DFT results

Within r2SCAN, InSe₂O₅F in C222₁, orthorhombic is found to have an electron effective mass of 1.50 m_e.
Within r2SCAN, TlAgMoO₅ in C2/c, monoclinic is found to have an electron effective mass of 1.10 m_e.
Within r2SCAN+rVV10, C₁₈H₆F₁₈N₂ in P1̄, triclinic is found to have an electron effective mass of 3.80 m_e.
C₂H₃CuN₄ in P2₁/c, monoclinic was studied in r2SCAN+rVV10, where its electron effective mass equals 1.50 m_e.
KVAsI₆ in P312, trigonal was studied in r2SCAN+U+rVV10, where its electron effective mass equals 1.30 m_e.
K₃Sc₂US₆ in C2/m, monoclinic was studied in r2SCAN, where its electron effective mass equals 0.71 m_e.
Li₂FeW₂O₈ in P1̄, triclinic was studied in r2SCAN+U, where its electron effective mass equals 7.10 m_e.
Within r2SCAN+U+rVV10, TlMnBr₂Cl in P4/mmm, tetragonal is found to have an electron effective mass of 0.36 m_e.
CsIClF in R3m, rhombohedral was studied in r2SCAN+rVV10, where its electron effective mass equals 1.30 m_e.
Tl₃MnSb₂S₆ in P1̄, triclinic was studied in r2SCAN, where its electron effective mass equals 1.20 m_e.
Rb3Mn2Br5Cl2 in I4/mmm was studied in r2SCAN+U+rVV10, where its electron effective mass equals 0.44 m_e.
Cu2BeSiS4 in I-42m was studied in r2SCAN, where its electron effective mass equals 0.56 m_e.